Computed values

According to DFT (PBEsol), the [010] step on the (100) surface of titanium mononitride in Fm-3m (unreconstructed monolayer-high step modeled by a (301) vicinal slab with 6.3 Å terraces, site-averaged over N having 5 neighbors within a radius of 2.53 Å) has an outward displacement from the bulk position normal to the vicinal surface of 0.03 angstrom and an average relative bond-length change Δd/d_bulk of -1.3 %.
At the rev-vdW-DF2 level, Ge_Rh in RhSi(011) (structure type MnP, Si termination, depth 3.3 Å) (c > a > b cell setting) (remark: this method missed its lab check on pure metals; a whole plane shifted sideways, so it may depend on the slab's size; metastable, as a structure with a displaced host atom lies lower) shows a substitutional energy of Ge at the Rh site (μ_Ge and μ_Rh from the pure solids) of 2.69 eV.
At the ωB97M(2)//PBE0-D3(BJ) level, the gas-phase reaction [LiH]2 → 2 LiH (remark: not checked against measurements) shows a ΔH_298K of dissociation of 195.7 kJ mol⁻¹.
According to RPBE on rescaled rev-vdW-DF2 geometries, inward diffusion of C at the Ru(10-10) surface (1.4 C atoms/nm², from its most stable site on the surface to that up to 2.15 Å deep) (remark: a lower route may have been missed) has an effective barrier for the overall process, ZPE not included of 0.88 eV.
According to DD-PBE0, N on O's site in amorphous Ga2O3 (at an O site originally bonded to Ga at 1.85 Å, Ga at 1.85 Å, Ga at 1.96 Å, Fermi level at the conduction band minimum, against ½N2 and ½O2) (remark: a learned potential made the glass; not checked against measurements, and a related check on crystals missed; one site in one model) has a formation energy of the defect in the +1 charge state of 7.22 eV and a formation energy of the defect in the -1 charge state of 3.33 eV.
At the r2SCAN+rVV10 level, ZrO2 with the monoclinic P21/c structure, Sc acceptors on 12.5% of the cation sublattice, O-site vacancies (3.12%) providing charge compensation (stress-free, Zr28Sc4O62 SQS supercell, one configuration) shows an effective coordination number around Sc of 6.2, a mean bond length around Sc of 2.125 angstrom, an effective coordination number around Zr of 6.5, a mean bond length around Zr of 2.134 angstrom, an effective coordination number around O of 3.4 and a mean bond length around O of 2.135 angstrom.
At the hybrid DFT (HSE06) level, a substitutional Cl impurity in silicon (ground-state structure at each charge state q) (remark: a charge isn't stable at this strain) shows a formation energy shift for q = +2 at E_F = E_V under -2% in-plane biaxial strain on (001), energetically preferred orientation of 256 meV and a formation energy shift for q = +2 at E_F = E_V under +2% in-plane biaxial strain on (001), energetically preferred orientation of 91 meV.
According to HSE06+rVV10 on r2SCAN+rVV10 geometries, Li single atom on a free-standing 1H-WS2 monolayer with a single O-for-S substitution in the top S layer (remark: not checked against measurements) has an activation energy for passing through the sheet from above, starting from the landing site of 5.23 eV and a through-layer migration barrier for an atom landing on the lower face, relative to its landing site of 4.84 eV.
According to ωB97X-D3(BJ), gaseous MgClI (name: chloroiodomagnesium) has a Hirshfeld atomic charge of Mg of 0.63 e, a Hirshfeld atomic charge of Cl of -0.36 e and a Hirshfeld atomic charge of I of -0.28 e.
At the a collision-limit estimate on ωB97M-V//PBE0-D3(BJ) level, the gas-phase reaction CHI3 → CHI2 + I (remark: not checked against measurements) shows a log10(k∞,max/s⁻¹) at 200 °C of -2.3, a log10(k∞,max/s⁻¹) at 300 °C of 1.1 and a log10(k∞,max/s⁻¹) at 400 °C of 3.5.
According to harmonic transition-state theory on r2SCAN+rVV10//rev-vdW-DF2, the loss of Cl from Al(CH3CH(CH2)CH3)2Cl* to form Al(CH3CH(CH2)CH3)2* + Cl* on the Al-terminated (110) facet of γ-phase TiAl (remark: the same calculation in rev-vdW-DF2 missed its lab check on barriers; the slab's lower magnetic state isn't used) has a lg(k_fwd/s⁻¹) at 200 °C of 10.3, a lg(k_fwd/s⁻¹) at 300 °C of 10.8, a lg(k_fwd/s⁻¹) at 400 °C of 11.1, a base-10 logarithm of the per-site reverse rate constant in s⁻¹ at 300 °C and unit coverages of 11.9 and a log10 of the reactive sticking coefficient at 300 °C of 0.0.
At the HSE06 at r2SCAN's lattice level, a complex of Zr at the Hf position and the N interstitial in baddeleyite-type hafnia (charge +3, C1 symmetry, local vibrational mode: the highest of 2) (remark: its lab check passed, but had no case like this; the structure may be metastable in r2SCAN) shows a harmonic wavenumber for a supercell of 96 lattice sites with single-k-point sampling of 1078 cm-1.
According to scalar-relativistic r2SCAN, the isolated neutral B–In diatomic system (putative electronic ground state) has an energy of the second-lowest electron configuration found relative to the lowest at r = 1.8 Å of 0.97 eV and an energy of the second-lowest electron configuration found relative to the lowest at r = 2 Å of 0.62 eV.
According to RPBE ΔSCF on r2SCAN+rVV10 geometries, a surface Co atom (bonded to 9 Co, and to O of the adsorbate; level with the adsorbate-free surface's top heavy atom; one of 2 alike) beside reacted MoOCl4 (split into Cl2MoO (on Co) and 2 × Cl (on Co)) on bare Co(0001) (coverage 1.19 per nm²) (remark: its lab check passed, but had no case like this; its calibration, in a metal, may not carry over; other products may be lower; about the mean of a spin-split line) has a Co 2p3/2 core-level binding energy (CLBE, Fermi-level reference, aligned to one measured peak) of 778.14 eV.
According to r2SCAN+rVV10, one N2 molecule in amorphous organosilicate dielectric (SiCOH) containing one -CH3 group per silicon atom (simulated as Si22C22O33H66) (energetically preferred site in one glass model, centered 2.16 Å from the nearest atom of the unperturbed network, closest approach N–H at 2.58 Å, guest at rest) (remark: the glass is a bond-switching model) has a net molecular charge (Bader) of -0.01 e, a separation of the bonded atoms in the molecule of 1.112 angstrom, a largest shift in position of a host atom of 0.72 angstrom and a ΔE_strain of the amorphous host of 0.06 eV.
According to ωB97M-V//ωB97X-D3(BJ), the gas-phase ion-pair formation e⁻ + AcOEt → OEt⁻ + CH3CO⁺ + e⁻ (parent molecule: ethyl acetate) (remark: not checked against measurements) has a thermochemical threshold E_th(0 K) of 9.53 eV.